| Compound | System | Functional | Remark | Result |
|---|---|---|---|---|
| amorphous TiO2 | interstitial Cu, mean over sites, Fermi level at the valence band's top, against fcc Cu | r2SCAN | the same calculation in HSE06 failed its lab check; a learned potential made the glass | E_form for charge state +3 -3.98 eV; E_form for charge state +2 -3.35 eV; E_form for charge state +1 -1.67 eV; E_form for charge state 0 1.16 eV; E_form for charge state -1 4.13 eV |
| a-O66.67Zr33.33 | Sr_Zr, mean over sites, Fermi level at the valence band's top, against fcc Sr and ω-Zr | r2SCAN | the same calculation in HSE06 failed its lab check; a learned potential made the glass | E_form for charge state 0 5.66 eV; E_form for charge state -1 6.84 eV; E_form for charge state -2 7.37 eV |
| a-O60Y40 | H_O, mean over sites, Fermi level at the valence band's top, against H2 molecules and O2 molecules | r2SCAN | the same calculation in HSE06 failed its lab check; a learned potential made the glass | E_form for charge state +1 2.12 eV; E_form for charge state 0 5.84 eV; E_form for charge state -1 9.70 eV |
| a-Ge33.33O66.67 | In_Ge, mean over sites, Fermi level at the valence band's top, against tetragonal In and Ge | r2SCAN | the same calculation in HSE06 failed its lab check; a learned potential made the glass; only 2 of 6 sites gave a value | E_form for charge state -2 8.81 eV |